Computed values

| Crystal | Space group | System | Functional | E_surf [J m-2] |
|---|---|---|---|---|
| K3TbCl6 | P21/c | (10-1) surface | r2SCAN meta-GGA | 0.22 |
| tetragonal FeGa(211) | P4/mmm | - | r2SCAN meta-GGA | 1.53 |
| monoclinic Sr₄CaO₅(101) | C2/m | - | r2SCAN meta-GGA | 0.64 |
| monoclinic Cd₂BeTe₃(331̄) | Cc | - | r2SCAN+rVV10 | 0.42 |
| Zn2NCl | Pna21 | (100) surface | r2SCAN meta-GGA | 0.73 |
| MoFe₂ Laves phase(101̄1) | P6₃/mmc | - | r2SCAN meta-GGA | 2.70 |
| Ti5N2 | C2/c | (11-1) surface | r2SCAN meta-GGA | 2.40 |
| orthorhombic Pt₃Si₂(130) | Cmcm | - | r2SCAN meta-GGA | 1.14 |
| tetragonal SrZnBi₂(102) | I4/mmm | - | DFT (PBEsol) | 0.53 |
| triclinic AsTeS₂(011̄) | P1 | - | r2SCAN+D4 | 0.16 |
| NaInSi₂O₆ clinopyroxene(110) | - | - | r2SCAN meta-GGA | 0.99 |
| tetragonal ZrCuSn₂(102) | P4/nmm | - | r2SCAN meta-GGA | 1.19 |
| Zr9Mo4B | P63/mmc | (0001) surface | r2SCAN meta-GGA | 2.28 |
| TiHg | P4/mmm | (211) surface | r2SCAN meta-GGA | 1.44 |
| orthorhombic YAlTe₃(010) | Ama2 | - | r2SCAN+rVV10 | 0.08 |
| rhombohedral AgTaWO₆(21̄1̄3) | R3 | - | r2SCAN+rVV10 | 0.96 |
| NaPb4S5 | I4/m | (110) surface | r2SCAN+rVV10 | 0.48 |
| PtAg3 | Pm-3m | (100) surface | r2SCAN meta-GGA | 1.28 |
| monoclinic Li₅Mg₂Ag₅(201) | C2/m | - | r2SCAN meta-GGA | 0.71 |
| cubic Ba₂ScSbO₆(100) | Fm3̄m | - | r2SCAN meta-GGA | 1.23 |
| monoclinic Mg₃In₂S₆(131) | C2/m | - | r2SCAN meta-GGA | 0.39 |
| tetragonal HfIn(100) | P4/mmm | - | r2SCAN meta-GGA | 1.54 |
| monoclinic BiSb₃S₆(001) | P2₁/m | - | r2SCAN+rVV10 | 0.27 |
| monoclinic Tl₆Te₃S(001) | C2/m | - | r2SCAN+rVV10 | 0.24 |
| monoclinic SrBi₄S₇(101̄) | Cm | - | r2SCAN+rVV10 | 0.52 |
| monoclinic PbNd₂Si₂Se₈(100) | Cc | - | r2SCAN+rVV10 | 0.38 |
| tetragonal PbTiO₃(102) | - | - | r2SCAN meta-GGA | 0.84 |
| Sr4Bi2O | I4mm | (001) surface | r2SCAN+rVV10 | 0.49 |
| cubic Au₃Cd(110) | Pm3̄m | - | r2SCAN meta-GGA | 0.90 |
| In3Se2S2 | C2/m | (10-1) surface | r2SCAN+rVV10 | 0.42 |
| tetragonal Sr₈Bi₄H₂O(110) | I4/mmm | - | r2SCAN meta-GGA | 0.59 |
| cubic Li₃YMg₄(211) | Im3̄m | - | r2SCAN meta-GGA | 0.62 |